Calculated properties

Formula	System	Functional	−ΔE_rxn for N2 uptake [eV per molecule]	Gravimetric N2 uptake in the first step [%]	−ΔE_rxn for O2 uptake [eV per molecule]	Gravimetric O2 uptake in the first step [%]
CrB-type yttrium monosilicide	species: N2 O2	r2SCAN	4.63	4.8	10.78	8.2